When Al(C) in 4H-SiC [P63mc, #186] (at a cubic (k) C lattice site, total spin moment 1 μB in the +4 charge state and 2 μB in the +3 charge state) is calculated with HISS (remark: it has rearranged away from the named sites; the spin is unsure; an unsure charge correction; such values missed their lab check), the ΔE_rel at q = +4, initial geometry q = +3 is 1.04 eV and the ΔE_rel at q = +3, initial geometry q = +4 is 1.10 eV.
We ran one-shot HSE06 on r2SCAN+rVV10 orbitals and geometries on a free-standing (100) slab of polar orthorhombic (Pca21) Hf0.5Zr0.5O2 with 6 cation layers (polarization along c, Hf and Zr in alternating planes, 1×2 cell, clean surfaces, 2 Ga substituting for Hf and 1 O vacancy per 51 Å² cell, dopants in the central layers) (remark: not checked against measurements; the doped film is only metastable; the k-mesh can miss a band edge) and found that its ionisation potential at the surface with the higher vacuum level before doping is 8.43 eV, its ionisation energy at the face with the lower vacuum level before doping is 7.56 eV, its electron affinity of the surface that had the higher vacuum level before doping is 3.94 eV, its electron affinity at the face with the lower pre-doping vacuum level is 3.06 eV and its theoretical bandgap energy (counting any surface states) is 4.5 eV.
When Ru(CO)5 adsorbed on Ru(0001) precovered with 10.1 H per nm² (1.59 nm² cell) is calculated with optB88-vdW//rev-vdW-DF2 (remark: the same calculation in rev-vdW-DF2 missed its lab check on clean surfaces; a ligand is bound by another atom than usual; an adsorbed state may be short-lived; it may split as it lands; the search may have missed a lower arrangement of the layer), the change in adsorbate binding energy from the clean surface (positive = weakened, negative = strengthened) is 0.58 eV.
We ran PBEsol on rescaled r2SCAN geometries on a single N atom inserted into amorphous Ru80P20 (no ZPVE, mean of per-cell values) (remark: not checked against measurements; for H in metallic glasses such barriers are mostly above the measured ones; a learned potential made the glass) and found that its Ea for permeation from N2(g) per atom is 1.51 eV and its activation energy for diffusion is 1.37 eV.
When interstitial O near the a-ZrO2/a-Al2O3 interface (z = 2.7 Å into a-ZrO2 (z = 0 at interface 1), bonding neighbors: q = +2, 1 Al + 1 O, and q = -2, 3 Al) is calculated with DFT-r2SCAN (remark: one site in one model; shallow levels aren't counted; includes a wider rearrangement of the stack; the defect moves or rebonds away from this site; its depth differs with its charge), the most stable defect charge state with the Fermi energy at the amorphous ZrO2 valence-band edge is 1 e and the q at EF = E_CBM of amorphous ZrO2 is -2 e.
When gaseous RhCl4 (name: rhodium tetrachloride) is calculated with binary-encounter-Bethe (BEB) theory on G0W0 levels//ωB97X-D3(BJ) (remark: not checked against measurements), the ionization rate constant Kiz for Maxwellian electrons at Te = 2 eV is 3.6e-16 m³/s, the ionization rate constant Kiz for Maxwellian electrons at Te = 3 eV is 3.4e-15 m³/s, the ionization rate constant Kiz for Maxwellian electrons at Te = 5 eV is 2.4e-14 m³/s and the ionization rate constant Kiz for Maxwellian electrons at Te = 10 eV is 1.3e-13 m³/s.
We ran LAK on r2SCAN geometries on an O atom (bonded to 1 Ga and 2 Zn at 1.78 to 1.98 Å) in amorphous Ga-Zn-O with Ga:Zn = 2:1 (defect-free, melt-quenched sample 7) (remark: such values missed their lab check; a learned potential made the glass) and found that its oxygen-17 quadrupolar coupling C_Q is 4.90 MHz.
When K(i) in C-type Dy2O3 is calculated with r2SCAN with HSE06 band edges (remark: a lower state may be missing; a further charge may be stable), the highest thermodynamically stable charge state is 1 e and the minimum stable charge state is 0.00 e.
When one N2 molecule in amorphous HfAl2O5 network (at one cell's bottleneck, in a ring of 3 Al, 2 Hf and 5 O atoms, centred 1.62 Å from the nearest atom of the undisturbed glass, closest contact N to O 2.20 Å) is calculated with r2SCAN+rVV10 (remark: not checked against measurements; a learned potential made the glass; bonds of the glass change; for the intact gas, which may also react with the glass), the permeation barrier (highest point on the lowest-barrier path through the glass, relative to the free gas) is 4.44 eV, the migration energy Em (deepest site to the peak of the lowest-barrier path across the glass) is 3.63 eV and the ZPE correction to the activation energy of permeation is 0.07 eV.
When PtAl2 [Fm-3m, #225] (CaF2 prototype, biaxial strain εxx = εyy > 0 with σzz = 0, z normal to (100)) is calculated with DFT-r2SCAN, the separation r(Al–Al) of the neighboring atoms pulled apart most when biaxially strained by 0% is 2.949 Å, the separation r(Al–Al) of the neighboring atoms pulled apart most when biaxially strained by 0.8% is 2.973 Å, the separation r(Al–Al) of the neighboring atoms pulled apart most when biaxially strained by 2% is 3.008 Å, the separation r(Al–Al) of the neighboring atoms pulled apart most when biaxially strained by 4% is 3.067 Å, the separation r(Al–Al) of the neighboring atoms pulled apart most when biaxially strained by 6% is 3.126 Å and the separation r(Al–Al) of the neighboring atoms pulled apart most when biaxially strained by 8% is 3.185 Å.
We ran DFT-r2SCAN on a pristine Si-O bond near the interface of non-crystalline SiO2 on β-Ga2O3(-201) (1.7 Å into the amorphous SiO2 from interface 1, total charge 0, reaction: Si-O + H2 → Si-H + H-O) (remark: one path at one site in one model; the bonds that change differ from those named; an end point may not be fully relaxed; not checked against measurements) and found that its final-state energy relative to the isolated neutral site and gas-phase H2 is 0.25 eV.
When an O atom (neighbours Zn at 1.89 Å (which has 4 O), Zn at 1.90 Å (4 O), Zn at 2.05 Å (4 O), Zn at 2.05 Å (4 O)) in amorphous In-Ga-Zn-O (In:Ga:Zn = 1:3:6) (no defects, quench #7, broadening = 1 eV, energy calibrated to expt. ZnO peak) is calculated with r2SCAN with half a core hole (remark: such values missed their lab check; a learned potential made the glass), the location of the 5th of 5 maxima in the O K-edge absorption cross-section is 545.1 eV.
We ran ωB97M-V//ωB97X-D3(BJ) on the gas-phase dissociation TeMe(NiPr2)⁻ (in loosely held pieces) → TeMe + NiPr2⁻ (remark: not checked against measurements) and found that its energy of dissociation at 0 K is 1.31 eV.
We ran HSE06 on r2SCAN geometries on an O atom (bonded to 2 In and 1 Ga; 3.73 Å from the defect) at an O vacancy with one H 2.8 Å away (charge -1; as H on metal; the missing O was bonded to 3 In and 1 Ga; the metals nearest to the vacant site are Ga at 1.4 Å, In at 2.0 Å, In at 2.5 Å, In at 3.6 Å and Ga at 3.9 Å) in amorphous In-Ga-Zn oxide (In:Ga:Zn = 3:1:1) (remark: such values missed their lab check; a learned potential made the glass; metals trap two of the electrons, and in HSE06 such forms are almost never as stable as charge +1) and found that its oxygen-17 quadrupolar coupling C_Q is 5.59 MHz.
When the aqueous cleavage of the Si-F bond of Si(OH)3-F by water (1 further explicit water, in pure water, associative path) is calculated with PBE0-D3(BJ)/SMD//B3LYP-D4 (remark: this method missed its lab check; the change with temperature is unreliable), the base-10 logarithm of the per-bond Eyring rate (s⁻¹) in neat water at 80 °C is -2.5 and the base-10 logarithm of the per-bond Eyring rate (s⁻¹) in neat water at 160 °C is -1.2.
We ran HSE06-D3(BJ)//r2SCAN+rVV10 on the etch step (*NH)(*O)2SiF + HF(g) + NH3(g) → (*O)2SiF2···*NH2 + NH3(g) (HF adding across the Si-N back bond, with NH3 as the proton's relay; NH in place of one of the site's O neighbours) on α-cristobalite SiO2(101) with 4.9 ≡Si-OH per nm² (one OH per surface Si bearing it) (1.63 nm² supercell) (remark: r2SCAN+rVV10 missed its lab check on barriers; a higher saddle may lie on the way; the saddle covers only a later part of the step; the saddle covers only part of the step) and found that its energy barrier of the back reaction from the adsorbed products is 0.20 eV.
When the reactant complex of the gas-phase abstraction Pt(acac)2 + Cl → Pt(CH3C(O)CHC(CH2)O)(acac) + HCl (doublet; acac: acetylacetonate) is calculated with ωB97X-D3(BJ), the C–H distance (bond broken in the reaction) is 1.10 Å, the MBO of the C–H bond that breaks in the reaction is 0.95, the Cl–H separation for the bond created by the reaction is 4.52 Å and the Mayer bond order of the Cl–H bond formed in the reaction is 0.00.
When SiH2(NEt2)2 adsorbed on amorphous Al2O3 with 7.2 F per nm² (coverage 0.45 per nm², intact) is calculated with r2SCAN+rVV10 (remark: one small patch, and a learned potential made the glass; the surface is metastable, as it has a lower form), the shortest N_ads–Al_surf bond distance is 2.02 Å, the largest change in Si–N bond distance upon adsorption is 0.131 Å, the largest change in C–N bond distance upon adsorption is 0.063 Å and the largest change in Si–H bond distance upon adsorption is -0.019 Å.
When MeOH adsorbed on fluorinated rutile GeO2(110), with 5.6 terminal F and 5.6 bridging F per nm² (coverage 0.93 per nm², intact) is calculated with HSE06-D3//r2SCAN+rVV10 (remark: not checked against measurements; the gap nearly closes, so it's sensitive to the cell and method; depends on the slab's thickness), the binding energy to the surface (negative if bound) is -0.38 eV.
When an O atom (neighbours Ga at 1.85 Å (which has 4 O), Zn at 1.99 Å (4 O), In at 2.07 Å (4 O); 2.1 Å from the defect) at an O vacancy (charge +2; the missing O was bonded to 2 In and 1 Zn; nearest metals In at 2.5 Å, In at 2.5 Å, Zn at 2.6 Å, Ga at 2.7 Å and Ga at 3.4 Å) in amorphous In-Ga-Zn-O (In:Ga:Zn = 2:1:1) (1 eV line broadening, absolute energy scale set by the measured peak of ZnO) is calculated with LAK with a full core hole on r2SCAN geometries (remark: such values missed their lab check; a learned potential made the glass), the X-ray absorption onset E_onset at the O K edge (0.25 Mb criterion) is 531.81 eV, the centre of gravity of the oxygen K-edge X-ray absorption spectrum over 528–548 eV is 538.63 eV, the O K-edge XAS peak position (1st of 3 peaks) is 533.4 eV, the O K-edge absorption peak energy (2nd of 3 peaks) is 542.6 eV and the hν at O K-edge XAS peak 3 of 3 is 545.8 eV.
When a surface O atom (bonded to 3 Cu, and to Al of the adsorbate; 0.4 Å below the adsorbate-free surface's top heavy atom) beside reacted AlMe2Cl (split into CH3AlCl (on Cu and O) and CH3O (with O from the slab, with no bond to the surface)) on clean (111) surface of Cu2O (at a coverage of 0.81/nm²) is calculated with HSE06 ΔSCF on r2SCAN+rVV10 geometries (remark: its lab check passed, but had no case like this; another termination may be more stable; the surface is metastable, as it has a lower form; other products may be lower), the O 1s binding energy (referenced to the vacuum level of the adsorbate-free surface, calibrated to one measured line) is 536.28 eV and the O 1s BE shift from the substrate signal is 0.61 eV.
When polar orthorhombic (Pca21) HfO2 with Sc on 6.25% of the cation sites and compensating vacancies on 1.56% of the O sites (clamped to the polar phase's (001) plane at +2% biaxial strain, in its own lowest orientation, one quasi-random Hf30Sc2O63 cell) is calculated with r2SCAN+rVV10 (remark: not checked against measurements), the energy referenced to the polar Pca21 film is -15.7 meV per formula unit.
We ran DFT-HSE06 on the (S(O)–S(O)) defect complex in m-HfO2 (charge -1, spin 1/2, on the O site with 3 Hf at a mean 2.08 Å and the O site with 3 Hf at a mean 2.08 Å, about C1 symmetry, nucleus: S with 4 Hf at 2.40 to 3.09 Å and 1 O at 2.72 Å, part of the defect, 2.41 Å from the atom with the most spin) (remark: the isotropic part lacks core polarization) and found that its smallest-magnitude principal value of the ³³S hyperfine tensor is 1.65 MHz, its ³³S principal hyperfine coupling constant of intermediate magnitude is 2.27 MHz and its ³³S A-tensor eigenvalue with the largest absolute value is 2.70 MHz.
When the first intermediate in the aqueous cleavage of the Ti-N bond of Ti(OH)3-NHTi(OH)3 (a cluster model of the oxidised surface of a nitride of Ti) by oxalic acid (3 further explicit waters, etchant at 1 mol/L, a path on which the metal first binds the new group; at this point: with the bond whole and a new group other than water on the metal) is calculated with ωB97M-V/SMD//B3LYP-D4, the WBI of the Ti–N bond to the leaving group is 0.46.